First-principles data

Formula	System	Theory	Remark	Thermochemical threshold energy at 0 K [eV]
F⁻ + VOF2⁺ ion-pair channel of gas-phase VOF3 under electron impact	-	ωB97M-V//ωB97X-D3(BJ)	not checked against measurements	11.92
the gas-phase dissociative ionization e⁻ + VOBr → VBr⁺ + O + 2 e⁻	-	CCSD(T)//ωB97X-D3(BJ)	not checked against measurements; some of this molecule's thresholds have a large triples correction	14.13
the gas-phase dissociative ionization e⁻ + GeCl3(OiPr) → GeCl3 + OiPr⁺ (rearranged) + 2 e⁻	-	ωB97M-V//ωB97X-D3(BJ)	not checked against measurements	9.25
the gas-phase ion-pair formation e⁻ + AgCl(CNMe) → Ag(CNMe)⁺ + Cl⁻ + e⁻	CNMe: methyl isocyanide	PBE0-D3(BJ)//ωB97X-D3(BJ)	not checked against measurements	6.46
the gas-phase dissociative electron attachment e⁻ + Hf(MeCp)2 → Hf(MeCp)⁻ + MeCp	-	PBE0-D3(BJ)//ωB97X-D3(BJ)	not checked against measurements; a ground state's spin is unsure	4.10
gas-phase dissociative ionization e⁻ + GeCl3(OMe) → GeCl2(OMe) + Cl⁺ + 2 e⁻	-	r2SCAN-D4//ωB97X-D3(BJ)	not checked against measurements	16.80
gas-phase ion-pair formation e⁻ + HfF4(PMe3) → HfF4⁻ + PMe3⁺ + e⁻	-	B2GP-PLYP-D3(BJ)//ωB97X-D3(BJ)	not checked against measurements	8.30
gas-phase dissociative ionization e⁻ + SiI(OMe) → SiI⁺ + OCH3 + 2 e⁻	-	ωB97M-V//ωB97X-D3(BJ)	not checked against measurements	11.79
gas-phase ion-pair formation e⁻ + SnMe(NMe2)2 → SnMe(NMe2)⁺ + NMe2⁻ + e⁻	-	ωB97M-V//ωB97X-D3(BJ)	not checked against measurements	8.04
gas-phase dissociative electron attachment e⁻ + tBu-dad → (CH3)3CNCHCHNC(CH2)(CH3)2⁻ (rearranged) + H	parent molecule: 1,4-di-tert-butyl-1,4-diazabutadiene	PBE0-D3(BJ)//ωB97X-D3(BJ)	not checked against measurements	2.42
gas-phase electron-impact dissociative ionization VCl3(NCO) + e⁻ → Cl⁺ + VCl2(NCO) + 2e⁻	-	PBE0-D3(BJ)//ωB97X-D3(BJ)	not checked against measurements	16.05
dissociative attachment process e + AlClI → Cl⁻ + AlI in the gas phase	-	PBE0-D3(BJ)//ωB97X-D3(BJ)	not checked against measurements	-0.33
the gas-phase dissociative ionization e⁻ + PtS → Pt + S⁺ + 2 e⁻	-	r2SCAN-D4//ωB97X-D3(BJ)	not checked against measurements; includes a large, rough spin-orbit shift; a ground state's spin is unsure	14.87
dissociative electron attachment to gas-phase As(CF3)2 forming CF3⁻ and As(CF3)	-	r2SCAN-D4//ωB97X-D3(BJ)	not checked against measurements	0.87
gas-phase dissociative ionization e⁻ + SnH2(NMe3) → SnH(NMe3) + H⁺ + 2 e⁻	-	CCSD(T)//ωB97X-D3(BJ)	not checked against measurements	16.38
gas-phase dissociative electron attachment e⁻ + C2H3F → CH2=CF + H⁻	parent molecule: fluoroethylene	B2GP-PLYP-D3(BJ)//ωB97X-D3(BJ)	not checked against measurements	4.22
gas-phase dissociative electron attachment e⁻ + tBuCl → tBu⁻ + Cl	parent molecule: tert-butyl chloride	PBE0-D3(BJ)//ωB97X-D3(BJ)	not checked against measurements	3.71
dissociative electron ionisation of an isolated IrO2Cl molecule into IrOCl⁺, atomic oxygen and 2 outgoing electrons	-	ωB97M-V//ωB97X-D3(BJ)	not checked against measurements; unsure, as CCSD(T) disagrees	14.63
the gas-phase dissociative electron attachment e⁻ + YCl2(OMe) → YCl2⁻ + OCH3	-	PBE0-D3(BJ)//ωB97X-D3(BJ)	not checked against measurements	3.49
reaction NbOF(g) + e⁻ → NbF⁻(g) + O(g)	-	CCSD(T)//ωB97X-D3(BJ)	not checked against measurements; some of this molecule's thresholds have a large triples correction; a ground state's spin is unsure	6.57
gas-phase dissociative electron attachment e⁻ + SnH2Et2 → SnHEt2⁻ + H	-	CCSD(T)//ωB97X-D3(BJ)	not checked against measurements	1.52
the gas-phase dissociative ionization e⁻ + HMe-amd → CH3NHCNCH3 + CH3⁺ + 2 e⁻	parent molecule: N,N'-dimethylacetamidine	PBE0-D3(BJ)//ωB97X-D3(BJ)	-	13.69
reaction ReO2Cl3(g) + e⁻ → ReOCl3⁻(g) + O(g)	-	PBE0-D3(BJ)//ωB97X-D3(BJ)	not checked against measurements	1.85
the gas-phase dissociative electron attachment e⁻ + InCl2(SMe) → InCl2⁻ + SMe	-	r2SCAN-D4//ωB97X-D3(BJ)	not checked against measurements	-0.55
the gas-phase dissociative electron attachment e⁻ + SnF4(PMe3) → SnF3(PMe3)⁻ (as loosely held pieces) + F	-	B2GP-PLYP-D3(BJ)//ωB97X-D3(BJ)	not checked against measurements	1.40
gas-phase electron-impact dissociative ionization C5F12 + e⁻ → F⁺ + CF3CFCF2CF2CF3 + 2e⁻	parent molecule: perfluoropentane	r2SCAN-D4//ωB97X-D3(BJ)	-	22.26
gas-phase dissociative ionization e⁻ + WCl5(OiPr) → WCl4(OiPr) + Cl⁺ + 2 e⁻	-	B2GP-PLYP-D3(BJ)//ωB97X-D3(BJ)	not checked against measurements	15.40
the gas-phase dissociative ionization e⁻ + Mo(PhEt)(CO)2 → Mo(CO)2⁺ + PhEt + 2 e⁻	PhEt: ethylbenzene	B2GP-PLYP-D3(BJ)//ωB97X-D3(BJ)	not checked against measurements	10.55
the gas-phase dissociative ionization e⁻ + IrOF4 → IrF4⁺ + O + 2 e⁻	-	r2SCAN-D4//ωB97X-D3(BJ)	not checked against measurements; a ground state's spin is unsure	14.65
gas-phase electron-impact dissociative ionization SnS + e⁻ → S⁺ + Sn + 2e⁻	-	PBE0-D3(BJ)//ωB97X-D3(BJ)	not checked against measurements; an atom's spin-orbit lowering may be too small	15.20
gas-phase dissociative ionization e⁻ + Co(CO)(NO)(SMe2) → Co(CO)(NO) + Me2S⁺ + 2 e⁻	-	ωB97M-V//ωB97X-D3(BJ)	not checked against measurements; spin-contaminated	9.74
gas-phase dissociative ionization e⁻ + GaCpCl2 → GaCpCl + Cl⁺ + 2 e⁻	-	ωB97M-V//ωB97X-D3(BJ)	not checked against measurements	17.08